| Formula | Case | Functional | Remark | Binding energy against the free atom (positive if bound) [eV] |
|---|---|---|---|---|
| single Mn adatom on Ru(0001), with a quarter layer of O in hcp hollows (2×2) | not reacted with the substrate | GGA-PBEsol | the same calculation in r2SCAN+rVV10 missed its lab check | 3.49 |
| single Re adatom on monolayer h-BN | not reacted with the substrate | HSE06+D3(BJ)//r2SCAN+rVV10 | the same calculation in r2SCAN+rVV10 missed its lab check | 0.35 |
| isolated Mn adatom on H-terminated 4H-SiC(0001) (one H per topmost Si) | not restricted to non-reactive adsorption | rev-vdW-DF2 | the same calculation in r2SCAN+rVV10 missed its lab check; it reacts with the surface, and a lower structure may well be missing | 0.76 |
| single Zn adatom on θ-TaN(0001) carrying a complete NH layer on the next N sites | not reacted with the substrate | RPBE | the same calculation in r2SCAN+rVV10 missed its lab check; an idealized termination | 0.00 |
| single Bi adatom on monolayer MoTe2 | not reacted with the substrate | GGA-PBEsol | the same calculation in r2SCAN+rVV10 missed its lab check | 0.46 |
| single Pt adatom on bare rutile TiO2(110) | not reacted with the substrate | r2SCAN+rVV10 | this method missed its lab check; depends on the slab's thickness | 2.57 |
| single Co adatom on α-cristobalite SiO2(101) with 4.9 Cl per nm² | not reacted with the substrate | r2SCAN+rVV10 | this method missed its lab check; an atom lies within the surface; rests on an intact structure that is metastable against reacting with the surface | 0.76 |
| a single W adatom on hydroxylated monoclinic HfO2(-111), with 2.3 terminal OH and 2.3 bridging OH per nm² | unreacted with the surface | GGA-PBEsol | the same calculation in r2SCAN+rVV10 missed its lab check; rests on an intact structure that is metastable against reacting with the surface | 2.89 |